Simulation summary

crystal  symmetry  method  result
AuCeFrTe3  Cmcm  r2SCAN+rVV10  average Bader volume of Fr 42.5 Å^3; average Bader volume of Ce 20.8 Å^3; average Bader volume of Au 26.7 Å^3; average Bader volume of Te 42.4 Å^3
MnBaNa2I6  R3  r2SCAN+U+rVV10  cell volume per atom 39.1 Å^3/atom